1. Zr<sub>3</sub>Ni<sub>4</sub>Sb<sub>2</sub>As<sub>2</sub> (I-42m, No. 121): r2SCAN Pugh's ductility index (B/G) 1.81, speed of longitudinal sound waves 5.40 km s⁻¹, shear sound velocity 3.05 km s⁻¹, average sound velocity 3.39 km s⁻¹, T<sub>Debye</sub> 380 K, minimum lattice thermal conductivity 0.91 W m⁻¹ K⁻¹
2. La<sub>2</sub>ScMgO (P4/mmm, No. 123): r2SCAN mean La Bader volume 29.5 Å³, mean Sc Bader volume 25.5 Å³, mean Mg Bader volume 24.1 Å³, mean O Bader volume 13.3 Å³
3. NbRhGa<sub>2</sub> (P4/mmm, No. 123): r2SCAN mean Bader charge on niobium atoms 0.61 e, mean Bader charge on rhodium atoms -0.77 e, mean Bader charge on gallium atoms 0.08 e
4. BeAl<sub>2</sub>B<sub>28</sub> (P1, No. 1): r2SCAN volume 7.9 Å^3/atom
5. La2Zn5In (Cmcm): r2SCAN occupation n_5d per La atom 2.7, centre of gravity of the occupied La 5d states with respect to the Fermi energy -1.87 eV, occupation n_4f per La atom 0.2, centre of gravity of the occupied La 4f states with respect to the Fermi energy -1.18 eV, occupation n_3d per Zn atom 10, centre of gravity of the occupied Zn 3d states with respect to the Fermi energy -7.26 eV
6. SrAgW2O8 (P-1): r2SCAN mean Ag Bader volume 17.3 Å³, mean Sr Bader volume 17.3 Å³, mean W Bader volume 9.2 Å³, mean O Bader volume 14.4 Å³
7. Cu<sub>7</sub>Al<sub>3</sub> (C2/m, No. 12): r2SCAN unscreened plasma frequency 7.94 eV, RMS Fermi velocity 10.8 ×10⁵ m/s, ρ·λ 8.69 ×10⁻¹⁶ Ω m², lowest free-carrier plasma energy 7.49 eV, maximum plasma frequency 8.19 eV, resistivity–mean free path product along the best axis 8.14 ×10⁻¹⁶ Ω m²
8. RhPt<sub>3</sub> (Pm-3m, No. 221): r2SCAN (remark: metallic, and in good metals electrons carry most of the heat) Wiedemann–Franz electronic thermal conductivity at 300 K 70 W m⁻¹ K⁻¹, Pugh's ductility index (B/G) 2.82, speed of longitudinal sound waves 4.29 km s⁻¹, shear sound velocity 2.10 km s⁻¹, average sound velocity 2.36 km s⁻¹, T<sub>Debye</sub> 285 K, minimum lattice thermal conductivity 0.78 W m⁻¹ K⁻¹
9. K8CaSe6 (I-42m): r2SCAN+rVV10 unscreened Drude plasma frequency ħω_p 2.22 eV, minimum unscreened plasma energy over polarizations 0.23 eV, position of the lowest plasmon resonance 2.05 eV, transparency window width above the plasmon energy 2.07 eV, solar-weighted absorptance of an optically thick sample 73 %, daylight transmission at 10 nm thickness 98 %
10. Sc<sub>4</sub>NiZnGa<sub>2</sub> (R-3m, No. 166): r2SCAN g(E<sub>F</sub>) 0.47 per eV per atom
11. CNTS (Cu<sub>2</sub>NiSnS<sub>4</sub>) (C2, No. 5): r2SCAN Pugh's ductility index (B/G) 2.64, speed of longitudinal sound waves 4.93 km s⁻¹, shear sound velocity 2.47 km s⁻¹, average sound velocity 2.77 km s⁻¹, T<sub>Debye</sub> 309 K, minimum lattice thermal conductivity 0.77 W m⁻¹ K⁻¹
12. Gd<sub>7</sub>YO<sub>12</sub> (I2<sub>1</sub>2<sub>1</sub>2<sub>1</sub>, No. 24): r2SCAN bulk modulus B 143 GPa
13. ZrRh<sub>5</sub> (Cmmm, No. 65): r2SCAN elastic stiffness constant C<sub>11</sub> 360 GPa, elastic stiffness constant C<sub>12</sub> 186 GPa, elastic stiffness constant C<sub>13</sub> 186 GPa, elastic stiffness constant C<sub>22</sub> 351 GPa, elastic stiffness constant C<sub>23</sub> 177 GPa, elastic stiffness constant C<sub>33</sub> 360 GPa
14. TaVP (P-62m): r2SCAN volume 13.7 Å^3/atom
15. ScZrV<sub>2</sub>Sb<sub>2</sub> (I4mm, No. 107): r2SCAN worst-axis ρ<sub>0λ</sub> 56.7 ×10⁻¹⁶ Ω m²
16. La<sub>3</sub>YIn (Cmcm, No. 63): r2SCAN shortest Y–In bond length 3.46 Å, smallest lanthanum–lanthanum separation d<sub>min</sub> 3.47 Å
17. Sc2Ni4Zn5 (Fmmm): r2SCAN real part of the dielectric function at 633 nm 0.27, dielectric loss factor ε″ at 633 nm wavelength 17
18. CaTi<sub>2</sub>O(PO<sub>4</sub>)<sub>2</sub> (Pnma, No. 62): HSE06 maximum absolute site-projected moment within Ti spheres 0.72 μB
19. MgZrIn6 (P4/mmm): r2SCAN mean Mg Bader volume 7.8 Å³, mean Zr Bader volume 18.3 Å³, mean In Bader volume 26.3 Å³
20. CsLaCdTe<sub>3</sub> (Cmcm, No. 63): HSE06 calculated band gap E<sub>g</sub> 2.41 eV
21. fluorite-type cobalt disilicide (Fm-3m, No. 225): r2SCAN elastic shear modulus 79.6 GPa, Young's modulus E 211 GPa, Poisson ratio (ν) 0.32, density 5.09 g/cm3, hydrostatic bulk modulus 198 GPa, universal anisotropy index (5G_V/G<sub>R</sub> + K<sub>V</sub>/K<sub>R</sub> − 6) 0.53 [experiment: Young's modulus 160 GPa, density 4.9 g/cm³ (cubic, 298 K); CoSi2 (Fm-3m): bulk modulus 158 GPa (298 K, 660 Å film on Si(100), from fitted C11 and C12, Brillouin scattering)]
22. LaMg<sub>4</sub>Pd (Pmma, No. 51): r2SCAN imaginary dielectric function ε<sub>2</sub> (interband only) at 3 eV 6.5, imaginary dielectric function ε<sub>2</sub> (interband only) at 5 eV 4.2
23. ScZrTi<sub>2</sub>N<sub>4</sub> (P2/m, No. 10): r2SCAN unscreened Drude plasma frequency ħω_p 6.03 eV, minimum unscreened plasma energy over polarizations 5.93 eV, position of the lowest plasmon resonance 14.81 eV, −ε′/ε″ (633 nm) 2.3, solar-weighted absorptance of an optically thick sample 30 %, daylight transmission at 10 nm thickness 74 %
24. NaPbZnCl<sub>5</sub> (C2/c, No. 15): r2SCAN+rVV10 occupation n_6s per Pb atom 2.0, Pb 6s-band center vs. VBM (occupied states) -5.95 eV, occupation n_6p per Pb atom 1.2, occupation n_3d per Zn atom 10, Zn 3d-band center vs. VBM (occupied states) -4.92 eV, occupation n_3p per Cl atom 5.6
25. YAg<sub>2</sub>Sn<sub>3</sub>Se<sub>6</sub> (C2/m, No. 12): r2SCAN+rVV10 calculated E<sub>g</sub> (with SOC) 0.00 eV
26. GdErAg2S4 (Cmm2): r2SCAN effective mass of electrons 0.59 m_0
27. MoNi (P2<sub>1</sub>/m, No. 11): r2SCAN Mo 4d PDOS at E<sub>F</sub> (states/eV/Mo atom) 0.80, Ni 3d PDOS at E<sub>F</sub> (states/eV/Ni atom) 0.84
28. Ni<sub>2</sub>CoAl (I4/mmm, No. 139): r2SCAN shortest Ni–Al bond length 2.49 Å, shortest Ni–Co bond length 2.49 Å
29. monoclinic cesium thallium cerium chloride CsTl2CeCl6 (P21/c): r2SCAN+U net magnetization 0.10 Bohr magnetons per atom
30. C<sub>12</sub>H<sub>12</sub>BIN<sub>8</sub>Pb (P-1, No. 2): r2SCAN+rVV10 elastic stiffness constant C<sub>44</sub> 4.6 GPa, elastic stiffness constant C<sub>55</sub> 1.6 GPa, elastic stiffness constant C<sub>66</sub> 11.3 GPa, elastic stiffness constant C<sub>14</sub> 1.0 GPa, elastic stiffness constant C<sub>15</sub> 0.3 GPa, elastic stiffness constant C<sub>16</sub> 1.7 GPa
31. C<sub>6</sub>H<sub>8</sub>Cl<sub>2</sub>CuN<sub>4</sub> (P-1, No. 2): r2SCAN+rVV10 effective mass of electrons 17.00 m_0
32. Ba<sub>2</sub>PtCu<sub>3</sub>Sb<sub>4</sub> (P-4m2, No. 115): r2SCAN real part of the dielectric function at 633 nm 3.4, dielectric loss factor ε″ at 633 nm wavelength 9.2